Compound, Space group, System, Functional, Remark, Result
nickel disilicide (NiSi₂), -, "A-type step on the (111) surface, fluorite phase, stoichiometric step one trilayer high, modelled on the unreconstructed (223) vicinal surface with 15.4 Å wide terraces capped by a full Si–Ni–Si trilayer, edge termination favoured by PBEsol at midpoint chemical potentials, minimum coordination 5 at Si", PBEsol, the same calculation in r2SCAN+rVV10 missed its lab check, formation energy per step-edge period 741 meV; ledge energy per unit length 194.3 meV/Å
CoSi2, -, "B step (close-packed, with a triangular microfacet) on the (111) surface, fluorite structure, unreconstructed, terrace ending in a whole Si-Co-Si layer, one layer high, from the vicinal (110) surface with terraces 4.3 Å wide, third lowest-energy edge termination in PBEsol at midway chemical potentials, whose least coordinated atom is Co with 4 neighbours, with 1 fewer Si atom per period than the crystal and its terraces would have", r2SCAN+rVV10 on rescaled PBEsol geometries, this method missed its lab check, "E_step per period (μ halfway between the pure-element limits) 1750 meV; formation energy per unit length of step edge (chemical potentials centered between the pure-element bounds) 466.3 meV/Å; E_step per period (Co-rich, μ_Co = μ of pure Co) 1426 meV; E_step per period (Si-rich, μ_Si = μ of pure Si) 2074 meV"
scandium trialuminide (Al₃Sc), -, "type-B ledge (close-packed, with a triangular microfacet as its riser) on the (111)-oriented surface, L12 structure, unreconstructed, one layer high, from the vicinal (221) surface with terraces 8.3 Å wide, lowest-energy edge termination in PBEsol at midway chemical potentials, whose least coordinated atom is Sc with 7 neighbours, with 0.33 more Sc atoms per period than the crystal and its terraces would have", r2SCAN+rVV10 on rescaled PBEsol geometries, this method missed its lab check, "E_step per period (μ halfway between the pure-element limits) 603 meV; formation energy per unit length of step edge (chemical potentials centered between the pure-element bounds) 104.5 meV/Å; E_step per period (Al-rich, μ_Al = μ of pure Al) 928 meV; E_step per period (Sc-rich, μ_Sc = μ of pure Sc) 277 meV"
aluminum (Al), "Fm-3m, #225", "surface step with line direction [010] on the (100) plane, unreconstructed, monatomic step, from vicinal (401), terrace width 8.0 Å", LDA on rescaled PBEsol geometries, the same calculation in r2SCAN+rVV10 missed its lab check; not converged with the slab's thickness or the k-mesh, formation energy per step-edge period 231 meV; ledge energy per unit length 58.0 meV/Å
tantalum (Ta), "Im-3m, #229", "surface step with line direction [001] on the (110) plane, unreconstructed, monatomic step, from vicinal (750), terrace width 13.9 Å", r2SCAN+rVV10 on rescaled PBEsol geometries, this method missed its lab check, formation energy per step-edge period 453 meV; ledge energy per unit length 137.3 meV/Å
tungsten (W), "Im-3m, #229", "surface step with line direction [1-10] on the (110) plane, unreconstructed, monatomic step, from vicinal (3 3 -2), terrace width 4.7 Å", r2SCAN+rVV10 on rescaled PBEsol geometries, this method missed its lab check, formation energy per step-edge period 1082 meV; ledge energy per unit length 241.6 meV/Å
copper (Cu), "Fm-3m, #225", "non-close-packed step running along [11-2] on the (111) surface, unreconstructed, monatomic step, from vicinal (132), terrace width 5.0 Å", r2SCAN+rVV10 on rescaled PBEsol geometries, this method missed its lab check, formation energy per step-edge period 652 meV; ledge energy per unit length 149.0 meV/Å
nickel monoaluminide (NiAl), "Pm-3m, #221", "surface step with line direction [1-10] on the (110) plane, vicinal (2 2 -1), terrace width = 5.7 Å, step height = 1 layer, unreconstructed, minimum-energy edge termination (PBEsol, midpoint μ), CN_min = 7 (Al), Al excess vs bulk + terraces = 0.5 atoms/period", PBEsol, the same calculation in r2SCAN+rVV10 missed its lab check, "E_step per period (μ halfway between the pure-element limits) 501 meV; formation energy per unit length of step edge (chemical potentials centered between the pure-element bounds) 123.8 meV/Å; E_step per period (Ni-rich, μ_Ni = μ of pure Ni) 841 meV; E_step per period (Al-rich, μ_Al = μ of pure Al) 161 meV"
Mo, Im-3m, "step along [01-1] (that of faces tilted towards (111)) on the (211) surface, unreconstructed, one layer high, from the vicinal (322) surface with terraces 9.0 Å wide", r2SCAN+rVV10 on rescaled PBEsol geometries, "this method missed its lab check; depends on the convention for the terraces' area, here their perpendicular projection", formation energy per step-edge period 364 meV; ledge energy per unit length 81.7 meV/Å
molybdenum disilicide (MoSi₂), -, "surface step with line direction [1-10] on the (110) plane, C11b structure, unreconstructed, one layer high, from the vicinal (2 2 -1) surface with terraces 15.6 Å wide, second lowest-energy edge termination in PBEsol at midway chemical potentials, whose least coordinated atom is Si with 5 neighbours, stoichiometric", RPBE on rescaled PBEsol geometries, the same calculation in r2SCAN+rVV10 missed its lab check, formation energy per step-edge period 566 meV; ledge energy per unit length 123.9 meV/Å
TiN, Fm-3m, "step along [010] on the (100) surface, unreconstructed, one layer high, from the vicinal (601) surface with terraces 12.6 Å wide", LDA on rescaled PBEsol geometries, the same calculation in r2SCAN+rVV10 missed its lab check, formation energy per step-edge period 1064 meV; ledge energy per unit length 254.4 meV/Å
iridium (Ir), "Fm-3m, #225", "non-close-packed step running along [11-2] on the (111) surface, unreconstructed, monatomic step, from vicinal (132), terrace width 5.4 Å", PBEsol, the same calculation in r2SCAN+rVV10 missed its lab check, formation energy per step-edge period 1482 meV; ledge energy per unit length 315.4 meV/Å